First-principles data

| Formula | Case | Method | Remark | Result |
|---|---|---|---|---|
| SiO2/PbTa interface | - | r²SCAN | a learned potential made the glass | effective work function of the metal on the dielectric 4.092 eV; vacuum work function of the separated metal slab 4.117 eV; work of separation W_sep without relaxation 0.035 J/m2 |
| Ba0.6La0.4O1.2 deposited on InGaAs2 | - | r²SCAN | a learned potential made the glass; this method failed its lab check | dielectric film density 5.154 g/cm^3; optical dielectric constant of the insulator 3.582 |
| La0.8Ba0.2O1.4 deposited on SiGe | - | dielectric-dependent PBE0 | a learned potential made the glass; this method failed its lab check | calculated band-gap energy of the gate insulator 4.751 eV |
| Ni3Si on top of Si(110), with Sc segregation | - | r²SCAN | - | interface energy per unit area 0.04 J/m2 |
| BeS(100) on top of Ag2SiS3(001) | - | r2SCAN+rVV10 with HSE06 band edges | - | valence band step from Ag2SiS3 to BeS 0.33 eV; conduction band step from Ag2SiS3 to BeS 1.90 eV |
| Sc2O3(100) on top of InNbO4(010) | - | r2SCAN+rVV10 with HSE06 band edges | - | valence band step from InNbO4 to Sc2O3 0.09 eV; conduction band step from InNbO4 to Sc2O3 0.90 eV |
| Pmmn Cu3Sn(100) on R3m InGaZnO4(11-20) | - | r2SCAN+rVV10 | - | d_min (film–substrate) 2.07 Å; interface dipole (ID) 0.22 eV |
| substitutional Se on the As site at the Pt(001)/GaAs(001) interface | 1.56 × 10¹⁴ atoms per square centimeter | HSE | the reference site may not be converged; a lone dopant may differ; an idealized interface; the same calculation in r2SCAN failed its lab check on Si and Ge | E(solute at interface) − E(solute in bulk GaAs) -1.30 eV |
| interfacial Si impurity occupying the Al, Ga or In site in the In0.5Al0.5P-on-In0.5Ga0.5P(001) heterostructure | 1.55 × 10¹⁴ atoms per square centimeter | r²SCAN | - | E(solute at interface) − E(solute in bulk In0.5Ga0.5P) 0.01 eV; E(solute at interface) − E(solute in bulk In0.5Al0.5P) -0.17 eV; partitioning energy (bulk In0.5Al0.5P minus bulk In0.5Ga0.5P) 0.19 eV |
| Pm-3m ScPt(110) on Fd-3m LiZn(100) | - | r2SCAN+rVV10 | - | interface separation energy 1.83 J/m2; d_min (film–substrate) 2.45 Å; contact potential difference 0.34 eV |
| YPt3(100)/CaHCl(001) Schottky contact | - | r2SCAN+rVV10 with HSE06 band edges | this method failed a lab check: a barrier's change between two metals on one substrate | electron injection barrier 2.35 eV; hole injection barrier 2.57 eV |
| TaB2(10-11)/CuGaSe2(101) | - | r2SCAN+rVV10 | - | d_min (film–substrate) 1.98 Å; interface dipole (ID) -0.16 eV |
| Pbcn Mo2C(111) on P4/nmm InBi(001) | - | r2SCAN+rVV10 | - | interface separation energy 2.20 J/m2; d_min (film–substrate) 2.78 Å; contact potential difference -0.25 eV |
| Pnma NiSi(011) on Pbcn Mo2C(111) | - | r2SCAN+rVV10 | - | interface separation energy 3.98 J/m2; d_min (film–substrate) 2.02 Å; contact potential difference 0.66 eV |
| BaB2Se6(001)/InSb(110) | - | r2SCAN+rVV10 | - | interface separation energy 0.32 J/m2; d_min (film–substrate) 2.66 Å; interface dipole (ID) 0.44 eV |
| I-42d ZnGeAs2(110) on P-4m2 AlInAs2(112) [zincblende (110)], fit 2 | - | r2SCAN+rVV10 | not checked against measurements | valence band step from AlInAs2 to ZnGeAs2 0.28 eV; conduction band step from AlInAs2 to ZnGeAs2 -0.26 eV |